## pseudomorphic Al0.25Ga0.75N on GaN(0001), Ga atom (bonded to 1 H at 1.83 Å and 4 N at 1.97 to 2.03 Å; bonded to the added H; 3.5 Å into the GaN from the interface at the Ga face (0001) of GaN) at interstitial H (charge -1; 2.9 Å into the GaN from the interface at the Ga face (0001) of GaN) in a stack
PBEsol ΔSCF on HSE06 geometries results
remark: atoms' shifts narrowly missed their lab check; one small model of the interface; the alloy is an ordered stand-in
Ga 2p binding energy shift with respect to the same atom without the defect: -0.67 eV
Ga 2p ΔBE, initial-state part (with defect minus without, same atom): -0.65 eV
final-state relaxation contribution to the Ga 2p BE shift vs. the same atom with no defect: -0.02 eV

## amorphous Ga2O3, random atom, defect-free
LAK ΔSCF on r²SCAN geometries results
remark: not checked against measurements; a learned potential made the glass
site-averaged Ga 2p CLS (16 sites, site BE minus mean Ga BE in the defect-free film): 0.02 eV
lowest of 16 site-resolved gallium 2p binding-energy shifts, with the gallium mean in the defect-free film taken as zero: -0.30 eV
maximum ΔEB(Ga 2p) over 16 sites, referenced to the mean for Ga in the defect-free film: 0.39 eV
site-to-site variation (1σ) in the Ga 2p core-level shift across 16 sites: 0.19 eV
Ga 2p BE shift vs. the defect-free film's Ga mean (average of the 8 sites with 4 O as bonded neighbors): 0.16 eV
Ga 2p BE shift vs. the defect-free film's Ga mean (average of the 7 sites with 5 O as bonded neighbors): -0.11 eV

## amorphous ternary oxide containing gallium and zinc in a mole ratio of 5 to 1, Ga atom (with a share of the trapped electrons; neighbours O at 1.85, 1.90 and 1.92 Å; nearest metal Ga at 2.45 Å; 1.62 Å from the defect) at an O vacancy with one H 2.1 Å away (charge -1; as H on metal; the missing O was bonded to 3 Ga; the metals nearest to the vacant site are Ga at 1.5 Å, Ga at 1.6 Å, Ga at 2.1 Å, Ga at 3.2 Å and Zn at 3.3 Å)
LAK ΔSCF on r²SCAN geometries results
remark: not checked against measurements; a learned potential made the glass; metals trap two of the electrons; without the cell's charged background, about 0.2 eV higher per unit of positive charge
core-electron binding energy shift ΔCEBE of Ga 2p from the Ga mean in the defect-free film: -0.48 eV